1. aqueous [Al(C₂H₆O₂)(H₂O)₅]³⁺ ion, octahedral, singlet, ligand bound by 1 alcohol OH, protonated at alcohol O and coordinated alcohol O; ligand, in any protonation state: ethylene glycol: ωB97M-V/SMD//B3LYP-D4 with no outer waters IAO partial charge of Al 1.57 e, intrinsic atomic orbital charge on the ethylene glycol ligand 0.36 e, average IAO charge per water ligand 0.21 e, IAO charge on the most positive H 0.461 e
2. diamond cubic elemental silicon, Ta_{Si} defect, charge +1, Ta relaxed off the site, no free-carrier scattering, 1e20 defects/cm³, 300 K, relaxation-time approximation: r2SCAN + T-matrix and Boltzmann transport (remark: this method missed its lab check on dopants that give free carriers) phonon frequency at 50% thermal conductivity accumulation 1.3 THz, phonon MFP at 50% thermal conductivity accumulation 580 nm
3. 4H-carborundum, (V_{C} + P_{C}) complex, in its lowest form at each charge: HSE06 (remark: not checked against measurements) lowest principal value of the elastic dipole tensor for q = +1, E_F = E_VBM (positive = expansive) 3.9 eV, middle of the three eigenvalues of the elastic dipole P, charge state q = +1, Fermi level pinned at the VBM, P > 0 for expansion 4.8 eV, P_max(q = +1, E_F = E_VBM), largest eigenvalue of the elastic dipole tensor (positive = expansion) 30.2 eV
4. a-Al₂O₃ (7.2 OH/nm²), reaction C3H9OSi* + H2 → C3H10OSi + H* at a full inhibitor layer of chlorotrimethylsilane (bound by SiMe3Cl + H* → SiC3H9* + HCl; 2.7 per nm²), 1.11 nm² cell: ωB97M-V//r2SCAN+rVV10 (remark: r2SCAN+rVV10 missed its lab check on layers' densities and losses; one patch of a glass that a learned potential made; the slab has a lower form) activation energy from the adsorbed state 1.80 eV, E_TS − E(separated reactants) 1.73 eV
5. Al₃Sc (scandium trialuminide) (No. 221), random distribution of aluminum vacancies, 12.0 per 100 lattice sites, or 16% of the Al sites: LDA on PBEsol geometries DOS at E_F 0.46 states/(eV atom)
6. a-InZnO (In:Zn = 1:3), In atom (neighbours O at 2.07, 2.16, 2.19, 2.21 and 2.24 Å; nearest metal Zn at 2.93 Å; 2.05 Å from the defect) at an O vacancy (charge +1; the missing O was bonded to 1 In and 3 Zn; nearest metals Zn at 1.6 Å, In at 2.1 Å, Zn at 2.1 Å, Zn at 2.5 Å and Zn at 3.1 Å): LAK on r2SCAN geometries (remark: a learned potential made the glass; it may ionize in a larger cell; this form is never the stable one in HSE06) site-projected s spin magnetisation (PAW sphere) 0.007 electrons, p component of the local spin magnetization in the PAW sphere 0.002 electrons, d-projected spin population within the atomic PAW sphere 0.002 electrons
7. SiO2 on Si(110), O atom (bonded to 2 Si at 1.61 Å with an angle of 152°; 2.2 Å from the defect's centre; 2.2 Å into the amorphous SiO2 from the interface) at an O vacancy (charge 0; 0.2 Å into the amorphous SiO2 from the interface) in a stack: HSE06 (remark: one small model of the interface) ground-state IAO charge of O -0.91 e
8. HfO₂(001) (monoclinic, hydroxylated, bridging OH at 7.6 nm⁻²), surface Hf atom (bonded to 6 O, and to O of the adsorbate; 1.1 Å below the adsorbate-free surface's top heavy atom) beside reacted acetic acid (split into C2H3O2 (on Hf) and H (on O)), coverage 0.95 per nm²: r2SCAN ΔSCF on r2SCAN+rVV10 geometries (remark: its lab check passed, but had no case like this; other products may be lower; less sure for a transition metal in a compound) Hf 4f7/2 chemical shift referenced to the substrate's own Hf 4f7/2 line 0.37 eV, Hf 4f7/2 CLS in the initial-state approximation, relative to the substrate peak 0.16 eV, Hf 4f7/2 XPS shift due to final-state effects, measured from the substrate's own peak 0.21 eV
9. fluorinated wurtzite ZnO(10-10), with 11.9 F per nm², reaction ZnBr* + F* + HBr(g) → ZnBr2* + HF(g) at a top Zn atom (originally bonded to 4 F and 1 O), 1.34 nm² cell: rev-vdW-DF2//r2SCAN+rVV10 (remark: not checked against measurements; a state may be metastable; the surface is metastable, as it has a lower form) ligand-uptake reaction energy -0.52 eV
10. a-In–Ga–Zn–O with cation ratio In:Ga:Zn = 5:1:6, O atom (bonded to 2 In and 1 Ga at 1.90 to 2.16 Å), defect-free, quenched sample 4: r2SCAN with semicore states (remark: such values missed their lab check; a learned potential made the glass) ¹⁷O quadrupolar coupling constant C_Q 3.98 MHz
11. Si at the Σ9 (221)[1-10] symmetric tilt grain boundary in bcc Mo, substituting for Mo, 3.36 solute atoms per nm²: r2SCAN closest Si-Mo approach 2.40 Å, net atomic charge of the Si solute from Bader analysis -0.56 e, expansion normal to the boundary relative to the clean boundary -0.14 Å
12. amorphous InGaZnO4 with 6.9 OH per nm², O atom (in CH4AlO; bonded to H and Al; accepting an H bond from O) of the adsorbed product of the step O-AlMe2* + H2O → O-AlMe(OH)* + CH4 (earlier: AlMe3 monomer binds at O-H and loses Me as CH4), coverage 0.86 per nm²: HSE06 ΔSCF on r2SCAN+rVV10 geometries (remark: not checked against measurements; one small patch, and a learned potential made the glass; the surface is metastable, as it has a lower form; the product may have lower forms) ΔBE(O 1s) vs. gas-phase H₂O (reference O bonded to 2 H) -4.29 eV
13. the aqueous cleavage of the Si-H bond of Si(OH)3-H by water, 3 further explicit waters, in pure water, associative path: ωB97M-V/C-PCM//B3LYP-D4 (remark: this method missed its lab check) overall free-energy barrier ΔG‡ (25 °C, largest climb from the reactants or any earlier minimum) 109.5 kJ mol⁻¹, log10 of the Eyring rate constant per bond (s⁻¹) in pure water at 25 °C -6.4
14. Y-doped zinc-blende Al₀.₇₅Sc₀.₂₅N (16.7% of cations replaced), stress-free, one quasi-random Al28Sc12Y8N48 cell: PBEsol (remark: not checked against measurements) energy relative to the wurtzite-type (B4) structure 119.7 meV per formula unit
15. adsorbate-free anatase TiO₂(101), ordered monolayer of the phosphonic acid C11H25O4P (R-PO(OH)2 → RPO3H* + H*, R = 11-hydroxyundecyl, H* on a surface anion): optB88-vdW on rev-vdW-DF2 geometries (remark: not checked against measurements; a small difference, which magnifies errors) incremental reaction energy per added molecule (2.58 → 3.45 nm⁻², negative if exothermic) -3.4 eV
16. Si–Y pair (neutral atoms, isolated), lowest electronic state found, classical scattering by the repulsive part of the potential, by centre-of-mass energy: scalar-relativistic LDA (remark: not checked against measurements) transport cross section at 100 eV 3.88 Å², transport cross section at 300 eV 2.25 Å², transport cross section at 1000 eV 1.07 Å², transport cross section at 3000 eV 0.503 Å²
17. clean W(110), reaction Hf(MeCp)2Me(OMe) → C14H19HfO* + H* (by C-H scission; Hf(MeCp)2Me(OMe) = methoxo(methyl)bis(methylcyclopentadienyl)hafnium) at a full inhibitor layer of butylphosphonic acid (bound by BuPO3H2 → PC4H10O3* + ½ H2; 5.4 per nm²), less one molecule per cell,, 1.48 nm² cell: rev-vdW-DF2//r2SCAN+rVV10 (remark: not checked against measurements; from a constrained structure, not a true saddle; the reference layer relaxed to a lower form) E_TS − E(separated reactants) 4.27 eV, activation energy from the adsorbed state 4.85 eV, transition-state destabilization by the inhibitor (positive if raised), inhibited minus uninhibited surface at their respective best sites 6.67 eV
18. beta-gallium sesquioxide, Cᵢ defect, charge +4, atom: O with 1 C at 1.29 Å and 1 Ga at 2.14 Å, 1.3 Å from the defect: r2SCAN ground-state partial charge on oxygen from Bader analysis -1.28 e, O Bader charge variation ΔQ with respect to the perfect lattice 0.02 e
19. a-In–Ga–Zn–O with cation ratio In:Ga:Zn = 1:3:2, O atom (bonded to 1 In, 1 Ga and 1 Zn; 2.92 Å from the defect) at an O vacancy holding one H (charge +1; as H on metal; the missing O was bonded to 2 In, 1 Ga and 1 Zn; nearest metals Ga at 1.7 Å, In at 2.1 Å, In at 2.6 Å, Zn at 2.6 Å and Ga at 3.7 Å): LAK on r2SCAN geometries (remark: such values missed their lab check; a learned potential made the glass) ¹⁷O quadrupolar coupling constant C_Q 4.52 MHz
20. gas-phase silylation Cu(iPr-amd) + Si2H6 → Cu(SiH3) + SiH3N(C(CH3)(NCH(CH3)2))(CH(CH3)2), iPr-amd: N,N'-diisopropylacetamidinate: ωB97X-D3(BJ) length of the newly formed Cu–Si bond in the first product 2.25 Å, Cu-Si Mayer BO (bond formed, product 1) 1.07, net atomic charge of Cu in the first product by Hirshfeld partitioning 0.23 e, length of the new silicon–nitrogen bond in the second reaction product 1.77 Å, MBO(Si–N) for the new bond in the second product 1.14, Hirshfeld atomic charge of Si in the second reaction product 0.31 e
21. Pt₃O₄ (triplatinum tetroxide) (No. 223): rev-vdW-DF2 (remark: open d shells are described poorly without a U) volume per atom 13 Å3/atom
22. In-alloyed AlN in the layered hexagonal phase (layers held flat, 25% In on cation sites, ordered in full columns along c), stress-free, Al36In12N48 cell: HSE06 on r2SCAN+rVV10 geometries (remark: this method missed its lab check) computed band-gap energy (counting any defect levels) 2.9 eV
23. polar Pca2₁ phase of ZrO₂ with 6.25 cat.% La and compensating vacancies on 1.56% of O sites, (111) film at 0% biaxial strain, one quasi-random Zr30La2O63 cell, single domain, axis 1 the long one and 3 along the polarization as counted from fluorite: LDA (remark: not checked against measurements) piezoelectric modulus e33 -1.77 C/m², piezoelectric modulus e31 -1.07 C/m², piezoelectric modulus e32 -1.69 C/m², piezoelectric modulus e15 -0.17 C/m², piezoelectric modulus e24 0.75 C/m²
24. amorphous Al2O3 on amorphous InGaZnO4, O atom (bonded to 1 H at 0.99 Å, 1 Ga at 1.88 Å and 1 In at 2.23 Å; bonded to the added H; 3.8 Å into the amorphous InGaZnO4 from the interface) at interstitial H (charge +1; 4.7 Å into the amorphous InGaZnO4 from the interface) in a stack: HSE06 ΔSCF (remark: atoms' shifts narrowly missed their lab check; one small model of the interface; includes a wider rearrangement of the stack; not converged with the cell's size) O 1s chemical shift relative to the same atom in the absence of the defect 1.73 eV
25. β-Si3N4 (P63/m), P on Si's site next to a vacancy of N, charge +1, spin 1/2, on the N site with 3 Si at a mean 1.74 Å, about C1 symmetry, nucleus: P with 3 N at 1.68 Å, part of the defect and with the most spin: DD-PBE0 on HSE06 geometries (remark: this charge is never the stable one) N↑ − N↓ in the atom's Voronoi cell 0.285 electrons
26. amorphous In-Ga oxide (In:Ga = 2:1), O atom (bonded to 1 In and 3 Ga; 3.82 Å from the defect) at an O vacancy (charge +2; the missing O was bonded to 3 In and 1 Ga; nearest metals In at 2.1 Å, Ga at 2.1 Å, In at 2.4 Å, In at 2.7 Å and Ga at 3.1 Å): r2SCAN (remark: such values missed their lab check; a learned potential made the glass) ¹⁷O quadrupolar coupling constant C_Q -2.71 MHz, η_Q 0.66
27. gas-phase ion-pair formation e⁻ + ZrF2(NMe2) → ZrF(NMe2)⁺ + F⁻ + e⁻: B2GP-PLYP-D3(BJ)//ωB97X-D3(BJ) (remark: not checked against measurements) thermodynamic threshold (T = 0 K) 9.70 eV
28. amorphous SiO₂ after drying, with exposed, strained Si and a free OH coverage of 1.4 per nm², reaction HfCl4 → HfCl3* + Cl* at a full inhibitor layer of butanethiol (bound by BuSH → C4H9S* + H*; 0.7 per nm²), 1.45 nm² cell: optB88-vdW//r2SCAN+rVV10 (remark: not checked against measurements; one patch of a glass that a learned potential made; the slab has a lower form) ΔE_r for forming the adsorbed products from the non-interacting reactants -1.08 eV
29. a-GaZnO (Ga:Zn = 2:1), Ga atom (bonded to 4 O; 3.87 Å from the defect) at interstitial H (charge -1; as a hydroxyl; nearest metals Ga at 2.5 Å, Ga at 2.5 Å, Zn at 2.9 Å, Ga at 3.0 Å and Ga at 3.2 Å): r2SCAN (remark: not checked against measurements; a learned potential made the glass; metals trap two of the electrons, and in HSE06 such forms are almost never as stable as charge +1; includes a lasting rearrangement of the glass; without the cell's charged background, about 0.2 eV higher per unit of positive charge; with the core hole its sign may differ) initial-state Ga 1s binding energy relative to the average for gallium in the defect-free film 0.29 eV, Ga 1s binding energy shift in the initial-state approximation, relative to the same atom without the defect -0.12 eV
30. zincblende indium monoarsenide (No. 216), Zn_{In} defect, charge -1: r2SCAN distance between Zn and its 4 nearest As neighbours 2.49 Å
31. As–Pb pair (neutral atoms, isolated), lowest electronic state found, head-on collision, by centre-of-mass energy: scalar-relativistic Hartree-Fock (remark: not checked against measurements; lacks spin-orbit coupling, which matters here) minimum internuclear distance at a collision energy of 1 eV 2.149 Å, minimum internuclear distance at a collision energy of 3 eV 1.978 Å, minimum internuclear distance at a collision energy of 10 eV 1.730 Å, minimum internuclear distance at a collision energy of 30 eV 1.475 Å, minimum internuclear distance at a collision energy of 100 eV 1.189 Å
32. gas-phase dissociative ionization e⁻ + InF3(thf) → InF2(thf) + F⁺ + 2 e⁻, thf: tetrahydrofuran: PBE0-D3(BJ)//ωB97X-D3(BJ) (remark: not checked against measurements) thermodynamic threshold (T = 0 K) 22.00 eV